DFT results

| Formula | Symmetry | Case | Functional | Surface formation energy [J m-2] |
|---|---|---|---|---|
| orthorhombic AgZn4Pd2AuO8 | Pmmm | (1 2 4)-oriented surface | r2SCAN | 1.2 |